According to v2-sregTM, AgCaCl$_6$ (R$\bar{3}$m, #166) (fixed BaAgCl$_6$ cell) has a DOS within ~0.2 eV of E$_F$ of 0.286 states/eV per atom.